At the DFT-r2SCAN level, Zn at the Ge position in D03 Fe₃Ge (site fraction 1/8) (remark: doubtful) shows a substitution energy of 0.31 eV.
According to N12, Sb at the Se position in stannite copper zinc germanium selenide (site fraction 1/16) (remark: doubtful: it includes the strain energy of another functional's geometry) has a substitution energy of 1.35 eV.
According to optB88-vdW, Ru substituting for Rh in A15 Cr3Rh (Pm-3n) (1 in 8) (remark: doubtful: it includes the strain energy of another functional's geometry) has a substitution energy of 0.01 eV.
At the DFT (LDA) level, Ag substituting for Pd (12-fold site) in MnPd5Ga (P4/mmm) (1 in 20) (remark: doubtful: it includes the strain energy of another functional's geometry) shows a substitution energy of 0.12 eV.
According to vdW-DF-cx, Cu substituting for Mn in MoMnFeAl (P4mm) (1 in 8) (remark: doubtful: it includes the strain energy of another functional's geometry) has a substitution energy of 0.76 eV.
According to PET-OMat-S (machine-learned potential), Ga substituting for Sn in MgTl2SnS4 (I-42m) (1 in 4) has a substitution energy of -0.21 eV.
At the r2SCAN+D3(BJ) level, Ti at the Hf position (13-fold site) in Hf₄RhZn (#123) (site fraction 1/16) shows a substitution energy of 0.20 eV.
At the DFT-HSE06 level, Pd substituting for Si (9-fold site) in Ta5Si3 (Fmmm) (1 in 12) shows a substitution energy of 1.37 eV.
At the MACE-MPA-0+D3(BJ) (machine-learned potential) level, Ca at the In position in thortveitite-type indium germanate (#12) (site fraction 1/6) shows a substitution energy of -2.53 eV.
According to MACE-MPA-0 (machine-learned potential), Sb at the S position (2-fold site) in a sheet of tin sesquisulfide (site fraction 1/18) has a substitution energy of 1.25 eV.
At the DFT-PBEsol level, P at the S position in BeS₂Zn (#115) (site fraction 1/16) shows a substitution energy of 2.65 eV.
At the DFT-r2SCAN level, P at the N position (next to 1 Ge, 1 Hf and 2 Si) in Ge₃HfN₈Si₂ (#12) (site fraction 1/16) (remark: doubtful) shows a substitution energy of 3.48 eV.
At the DFT-HSE06 level, Pb at the Al position (site 1 of 3) in Al₄Au₃MgSr₂ (#21) (site fraction 1/12) shows a substitution energy of 0.78 eV.
At the DFT-HSE06 level, La at the Cd position in Cd₂O₅Zn₃ (#44) (site fraction 1/6) (remark: doubtful: it includes the strain energy of another functional's geometry) shows a substitution energy of -4.37 eV.
According to DFT-r2SCAN, Au at the Pt position in Al₂CuPt₂ (#127) (site fraction 1/12) has a substitution energy of 1.55 eV.
According to DFT-HSE06, Ge at the B position in B₂BaO₆Sc (#148) (site fraction 1/8) has a substitution energy of 1.36 eV.